Compound & Space group & System & Method & Remark & Result \\
\hline
AlN (aluminum nitride) & - & magnesium dopant on an aluminum site next to a scandium dopant on an aluminum site, charge 0, spin 1/2, about Cs symmetry, nucleus: Al with 4 N at 1.87 to 1.90 Å, 1.9 Å from the atom with the most spin & HSE06 hybrid DFT & the isotropic part lacks core polarization & isotropic hyperfine parameter a for ²⁷Al -24.4 MHz; ²⁷Al dipolar hyperfine coupling b (A_∥ = a_iso + 2b) 0.83 MHz \\
interstitial Na in amorphous Ni₅₀Zr₅₀ & - & largest interstitial voids as initial sites, relaxed, arithmetic mean over sites & RPBE on r2SCAN geometries & not checked against measurements; a learned potential made the glass & E_sol vs. bulk Na 2.10 eV \\
SiI₃OCH(CH₃)₂* → SiI₂OCH(CH₃)₂* + I* on the Si/Ti-terminated C54-TiSi₂(131) surface (lattice parameters a < b < c) & - & - & optB88-vdW//rev-vdW-DF2 & the same calculation in rev-vdW-DF2 missed its lab check; an adsorbate has partly split; it probably has a faster way to split; the top lies below the separated reactants or products & forward activation barrier from the adsorbed reactant -0.01 eV \\
m-zirconium dioxide & - & niobium dopant on a zirconium site next to fluorine in an interstitial position, charge -2, spin 1, about C1 symmetry, nucleus: Zr with 7 O at 2.08 to 2.25 Å, 3.51 Å from the atom with the most spin & r2SCAN on HSE06 geometries & hardly checked against measurements for such a metal; the isotropic part lacks core polarization; in a test radical the isotropic part was over 25% off the all-electron value & ⁹¹Zr anisotropic hyperfine coupling constant b (A∥ = a + 2b) -0.27 MHz \\
amorphous InGaZnO_x (In/Ga/Zn molar ratio 3/2/1) & - & O atom (bonded to 1 In, 1 Ga and 1 Zn; 3.15 Å from the defect) at an O vacancy with one H 2.9 Å away (charge -1; as H on metal; the missing O was bonded to 1 In, 1 Ga and 2 Zn; the metals nearest to the vacant site are Ga at 1.7 Å, In at 1.9 Å, Zn at 2.2 Å, Zn at 2.3 Å and In at 3.6 Å) & r2SCAN meta-GGA & not checked against measurements; a learned potential made the glass; it may ionize in a larger cell; metals trap two of the electrons, and in HSE06 such forms are almost never as stable as charge +1; without the cell's charged background, about 0.2 eV higher per unit of positive charge; with the core hole its sign may differ & initial-state oxygen 1s core-electron binding energy minus its mean value in the film without defects -0.16 eV; O 1s binding energy shift in the initial-state approximation, relative to the same atom without the defect 0.04 eV \\
H at an interstitial site in amorphous In-Si-Zn oxide (In:Si:Zn = 3:1:2 at. ratio) & - & averaged across sites, E_F at the CBM, relative to half the H₂ energy & r2SCAN meta-GGA & a learned potential made the glass; not checked against measurements; some of its traps are shallow in r2SCAN, and may ionise in a larger cell & energy of formation for charge state -1 0.66 eV \\
amorphous In-Zn oxide (In:Zn = 5:1) & - & In atom (bonded to 5 O at 2.11 to 2.23 Å), defect-free, quenched sample 6 & LAK on r2SCAN geometries & such values missed their lab check, which had only other elements; a learned potential made the glass & QCC C_Q for In-115 -153 MHz \\
the aqueous cleavage of the Ti-N bond of Ti(OH)3-NHTi(OH)3 (a cluster model of the oxidised surface of a nitride of Ti) by water (helped by NH3) & - & 3 further explicit waters, etchant at 1 mol/L, hydrolysis & ωB97M-V/SMD//B3LYP-D4 & this method missed its lab check; the change with temperature is unreliable; the metal has fewer neighbors than in many solids, so may react far more easily than its film; the metal may hold too few waters; ωB97M-V's barriers on metals are below measured ones; forms with a further bridge, which can be much lower, were left out & activation free energy at 80 °C (largest rise from the reactants or any earlier minimum) 15.3 kJ/mol; log10 of the Eyring rate constant per bond (s⁻¹) at 80 °C and 1 M etchant 10.6 \\
Zn₃MgSe₄ & P4̄3m & gadolinium dopant on a magnesium site, atomically ordered alloy & DD-RSH-CAM & - & d_min(Gd–Se), q = +1 2.72 Å; off-center displacement of Gd (charge state +1) 0.01 Å \\
interstitial Ca in amorphous Ga₂O₃ & - & E_F at midgap & PBEsol on r2SCAN geometries & not checked against measurements; a learned potential made the glass & preferred charge state 2 e \\
amorphous InGaZnO_x (In/Ga/Zn molar ratio 1/1/2) & - & O atom (bonded to 2 In and 2 Zn; 3.87 Å from the defect) at interstitial H (charge +1; as a hydroxyl; nearest metals Ga at 2.4 Å, Zn at 2.5 Å, Ga at 2.7 Å, Zn at 2.8 Å and In at 2.9 Å) & LAK on r2SCAN geometries & such values missed their lab check; a learned potential made the glass & C_Q(¹⁷O) 1.61 MHz \\
GaN (gallium(III) nitride) & - & cadmium dopant on a gallium site next to a fluorine dopant on a nitrogen site, charge 0, spin 1/2, about C1 symmetry, nucleus: Ga with 4 N at 1.93 to 1.96 Å, 3.12 Å from the atom with the most spin & DD-PBE0 on HSE06 geometries & this charge is never the stable one & C_Q(⁶⁹Ga) 3.00 MHz; spin density integrated over the atom's Voronoi cell 0.011 electrons \\